Simulation summary

PtRh$_3$Y$_3$LaSbTe$_3$ (Amm2), temperature: 600, phases: crystal by r2SCAN+rVV10 → AIMD crystal volume at 600 K 24.11 Å^3/atom